{"compound": "Na2Pb2S3", "space_group": "C2/m", "method": "PET-OMAD-S (machine-learned potential)", "minimum optical phonon frequency ω_min at the Γ point (imaginary modes negative) [cm-1]": 40.33}
{"compound": "monoclinic Co2SbAsO2", "space_group": "P21", "method": "DFT (PBEsol)", "minimum optical phonon frequency ω_min at the Γ point (imaginary modes negative) [cm-1]": 124.8}
{"compound": "rhombohedral MgHgS2", "space_group": "R-3m", "method": "HSE06 hybrid DFT", "minimum optical phonon frequency ω_min at the Γ point (imaginary modes negative) [cm-1]": 84.15}
{"compound": "tetragonal Ba2Mg2As2O", "space_group": "I4/mmm", "method": "DFT (PBEsol)", "minimum optical phonon frequency ω_min at the Γ point (imaginary modes negative) [cm-1]": 69.31}